DFT results

crystal & space group & system & theory & remark & result \\
\hline
8H-SiC & - & 600 K & r²SCAN & - & κ$_{L}$,a 150 W/(m·K); lattice thermal conductivity along the b axis 150 W/(m·K); κ$_{lat}$ (c axis) 99 W/(m·K) \\
CuGeS$_{3}$ & P2$_{1}$/m, no. 11 & 600 K & r2SCAN+rVV10 & metallic, and in good metals electrons carry most of the heat; the lattice part leaves out scattering by electrons, so may be too high & κ$_{L}$,a 2.2 W/(m·K); lattice thermal conductivity along the b axis 5.8 W/(m·K); κ$_{lat}$ (c axis) 0.48 W/(m·K) \\
Ba3Sc2O5S & P4/mmm & at 300 K & r²SCAN & - & κ$_{L}$,a 4.3 W/(m·K); lattice thermal conductivity along the b axis 4.3 W/(m·K); κ$_{lat}$ (c axis) 1.7 W/(m·K) \\
Ca$_{3}$CrN$_{3}$ & Cmcm, no. 63 & 600 K & r²SCAN & - & κ$_{L}$,a 3.8 W/(m·K); lattice thermal conductivity along the b axis 4.1 W/(m·K); κ$_{lat}$ (c axis) 4.8 W/(m·K) \\
CuInSnSe4 & I-4 & at 300 K & r2SCAN+rVV10 & - & lattice thermal conductivity κ$_{L}$ 3.9 W/(m·K); monoisotopic lattice thermal conductivity 4.0 W/(m·K); lattice thermal conductivity κ$_{L}$ for 100 nm grains 2.2 W/(m·K); thermal diffusivity due to phonons 2.6 mm²/s; constant-volume heat capacity 1.50 MJ/(m³ K); heat-capacity-weighted mean anharmonic linewidth relative to frequency (%) 1.3 \\
BaNbF7 & P21/m, no. 11 & at 300 K & r²SCAN & - & κ$_{L}$,a 0.73 W/(m·K); lattice thermal conductivity along the b axis 0.81 W/(m·K); κ$_{lat}$ (c axis) 0.89 W/(m·K) \\
CoAuO$_{2}$ & R-3m, no. 166 & 300 K & r2SCAN+U & - & κ$_{L}$,a 86 W/(m·K); lattice thermal conductivity along the b axis 86 W/(m·K); κ$_{lat}$ (c axis) 47 W/(m·K) \\
CoGaRhO$_{4}$ & P4$_{1}$22, no. 91 & 600 K & r2SCAN+U & - & lattice thermal conductivity κ$_{L}$ 14 W/(m·K); monoisotopic lattice thermal conductivity 14 W/(m·K); lattice thermal conductivity κ$_{L}$ for 100 nm grains 7.4 W/(m·K); thermal diffusivity due to phonons 4.0 mm²/s; constant-volume heat capacity 3.56 MJ/(m³ K); heat-capacity-weighted mean anharmonic linewidth relative to frequency (%) 1.9 \\
BaSrAuAs & F-43m, no. 216 & 300 K & r2SCAN+rVV10 & - & lattice thermal conductivity κ$_{L}$ 0.96 W/(m·K); monoisotopic lattice thermal conductivity 0.97 W/(m·K); lattice thermal conductivity κ$_{L}$ for 100 nm grains 0.81 W/(m·K); thermal diffusivity due to phonons 0.69 mm²/s; constant-volume heat capacity 1.40 MJ/(m³ K); heat-capacity-weighted mean anharmonic linewidth relative to frequency (%) 4.0 \\
GaTaO$_{4}$ & Pnc2, no. 30 & 300 K & r²SCAN & - & lattice thermal conductivity κ$_{L}$ 6.7 W/(m·K); monoisotopic lattice thermal conductivity 6.7 W/(m·K); lattice thermal conductivity κ$_{L}$ for 100 nm grains 4.4 W/(m·K); thermal diffusivity due to phonons 2.3 mm²/s; constant-volume heat capacity 2.89 MJ/(m³ K); heat-capacity-weighted mean anharmonic linewidth relative to frequency (%) 2.5 \\
Rb$_{2}$Al$_{2}$Si$_{3}$O$_{10}$ & Fdd2, no. 43 & 300 K & r²SCAN & - & lattice thermal conductivity κ$_{L}$ 1.2 W/(m·K); monoisotopic lattice thermal conductivity 1.2 W/(m·K); lattice thermal conductivity κ$_{L}$ for 100 nm grains 1.1 W/(m·K); thermal diffusivity due to phonons 0.66 mm²/s; constant-volume heat capacity 1.78 MJ/(m³ K); heat-capacity-weighted mean anharmonic linewidth relative to frequency (%) 4.5 \\
AgTiF$_{6}$ & P-1, no. 2 & 300 K & r²SCAN & - & κ$_{L}$,a 2.1 W/(m·K); lattice thermal conductivity along the b axis 1.8 W/(m·K); κ$_{lat}$ (c axis) 2.1 W/(m·K) \\